1. Si–Si bond-breaking reaction in H2O solution between the NH$_{2}$O⁻ anion and an edge SiH(OH)-Si unit of the H-saturated Si10 cage representing a silicon (100) facet, 3 extra explicit H2O, [etchant] = 1 M, associative pathway: PBE0-D3(BJ)/SMD//B3LYP-D4 (remark: this method missed its lab check) Gibbs free energy change from the separated reactants to the product complex at 25 °C -61.8 kJ/mol
2. Ga–N bond cleavage in Ga(OH)$_{2}$(H$_{2}$O)-NHGa(OH)$_{2}$(H$_{2}$O) (a cluster model of GaN) by HF$_{2}$⁻ in aqueous solution, with 3 extra explicit water molecules and 1 M etchant, route where the new group first attaches to the metal: LC-ωPBE-D3(BJ)/SMD//B3LYP-D4 (remark: this method missed its lab check; includes the metal's uptake of water; the metal may hold too few waters; forms with a further bridge, which can be much lower, were left out) Gibbs free energy change from the separated reactants to the product complex at 25 °C -42.6 kJ/mol
3. In–As bond cleavage in In(OH)$_{2}$(H$_{2}$O)-AsH$_{2}$ (a cluster model of InAs) by HF in aqueous solution, with 2 extra explicit water molecules and 1 M etchant, route where the new group first attaches to the metal: ωB97M-V/C-PCM//B3LYP-D4 (remark: this method missed its lab check; includes the metal's uptake of water; the metal may hold too few waters) Gibbs free energy change from the separated reactants to the product complex at 25 °C 15.9 kJ/mol
4. HF$_{2}$⁻-induced rupture of the Si–Si bond in the model silicon cluster SiF$_{3}$-SiF$_{3}$ in water, 3 extra explicit H2O, [etchant] = 1 M, associative pathway: ωB97M-V/C-PCM//B3LYP-D4 (remark: this method missed its lab check) Gibbs free energy change from the separated reactants to the product complex at 25 °C -193.8 kJ/mol
5. Si–O bond cleavage in SiF$_{3}$-OSi(OH)F$_{2}$ (a cluster model of SiO$_{2}$) by HF in aqueous solution, 3 extra explicit H2O, [etchant] = 1 M, associative pathway: LC-ωPBE-D3(BJ)/SMD//B3LYP-D4 (remark: this method missed its lab check) Gibbs free energy change from the separated reactants to the product complex at 25 °C 1.5 kJ/mol
6. the aqueous cleavage of the Si-Si bond of Si(OH)3-Si(SiH3)2GeH3 (a cluster model of SiGe) by F⁻, 3 further explicit waters, etchant at 1 mol/L, associative path: r²SCAN-D4/SMD//B3LYP-D4 (remark: this method missed its lab check) Gibbs free energy change from the separated reactants to the product complex at 25 °C -70.1 kJ/mol
7. H$_{3}$O⁺-assisted Si–O bond scission of SiF$_{3}$-OH by aqueous H$_{3}$PO$_{4}$, extra explicit H2O: 3, etchant: 1 mol/L, preassociated, mechanism: associative: LC-ωPBE-D3(BJ)/SMD//B3LYP-D4 (remark: this method missed its lab check) Gibbs free energy change from the separated reactants to the product complex at 25 °C 37.0 kJ/mol
8. F⁻-induced rupture of the Si–Si bond in the model silicon cluster SiH(SiH$_{3}$)(OH)-SiH$_{3}$ in water with NH$_{4}$⁺ present, extra explicit H2O: 3, etchant: 1 mol/L, preassociated, mechanism: associative: ωB97M-V/C-PCM//B3LYP-D4 (remark: this method missed its lab check) Gibbs free energy change from the separated reactants to the product complex at 25 °C -73.7 kJ/mol
9. water-induced Ga–O bond scission in aqueous GaF$_{2}$(H$_{2}$O)-OGa(OH)$_{2}$(H$_{2}$O) (a molecular model of Ga$_{2}$O$_{3}$), neat H₂O, hydrolytic route, 3 added explicit H₂O: PBE0-D3(BJ)/SMD//B3LYP-D4 (remark: this method missed its lab check; includes the metal's uptake of water; the metal may hold too few waters; forms with a further bridge, which can be much lower, were left out) Gibbs free energy change from the separated reactants to the product complex at 25 °C -9.1 kJ/mol
10. the aqueous cleavage of the Si-N bond of SiCl(OH)2-NHSiH3 (a cluster model of nitride with leftover Cl) by H2F3⁻, 3 further explicit waters, etchant at 1 mol/L, associative path: PBE0-D3(BJ)/SMD//B3LYP-D4 (remark: this method missed its lab check) Gibbs free energy change from the separated reactants to the product complex at 25 °C -38.5 kJ/mol
11. aqueous reaction Si(NH$_{2}$)(OH)$_{2}$-NHSiH$_{3}$ + H$_{3}$PO$_{4}$ + H$_{3}$O⁺ (Si–N cleavage, silicon nitride cluster model), extra explicit H2O: 3, etchant: 1 mol/L, preassociated, mechanism: associative: ωB97M-V/C-PCM//B3LYP-D4 (remark: this method missed its lab check) Gibbs free energy change from the separated reactants to the product complex at 25 °C -64.5 kJ/mol
12. H$_{2}$PO$_{4}$⁻-induced Si–N scission of Si(OSiH$_{3}$)(NH$_{2}$)$_{2}$-NHSiH$_{3}$ (SiON cluster model) in water, 3 extra explicit H2O, [etchant] = 1 M, associative pathway: r²SCAN-D4/SMD//B3LYP-D4 (remark: this method missed its lab check) Gibbs free energy change from the separated reactants to the product complex at 25 °C -29.6 kJ/mol